Simulation summary

ωB97M-V/SMD//B3LYP-D4 predicts that the In–O bond-breaking step in the wet etching of In2O3 (modeled by the In(OH)2(H2O)-OIn(OH)2(H2O) cluster) by CH3COOH(aq) (3 further explicit waters, etchant at 1 mol/L, a path on which the metal first binds the new group) (remark: this method missed its lab check; the metal has fewer neighbors than in many solids, so may react far more easily than its film; the metal may hold too few waters; ωB97M-V's barriers on metals are below measured ones; forms with a further bridge, which can be much lower, were left out) has a ΔG‡(25 °C, largest rise from reactants or any earlier minimum, incl. off-path) of 42.1 kJ mol⁻¹ and a log10(k_Eyring/s⁻¹) per bond at 25 °C with 1 mol/L etchant of 5.4.

ωB97M-V/SMD//B3LYP-D4 gives the aqueous cleavage of the Si-O bond of Si(OH)F2-OH by acid hydrolysis with H3O⁺ (3 further explicit waters, etchant at 1 mol/L, associative path) (remark: this method missed its lab check; probably too high, as the hydronium must stay beside the bond) an effective activation Gibbs energy at 25 °C (maximum rise above the lowest preceding minimum, reactants included) of 58.2 kJ mol⁻¹, a log10(k_Eyring/s⁻¹) per bond at 25 °C with 1 mol/L etchant of 2.6 and a log10 k_Eyring (second order, per bond, k in L mol⁻¹ s⁻¹, dilute limit, 25 °C) of 2.6.